Simulation summary

DFT-PBEsol gives orthorhombic TiGeO4 [Cmmm] (under uniaxial strain of +0.75% in the [001] direction) a min. optical phonon freq. at Γ (imag. as negative) of 112.9 cm-1, a lattice thermal conductivity at 300 K, averaged over x, y and z of 18.25 W/(m K) and a mean phonon thermal conductivity κph at 300 K, excluding phonon-isotope scattering of 18.54 W/(m K).
DFT-PBEsol predicts that tetragonal AuCu2VSe4 (gold copper vanadium selenide) [P-42m] has a min. optical phonon freq. at Γ (imag. as negative) of 49.34 cm-1.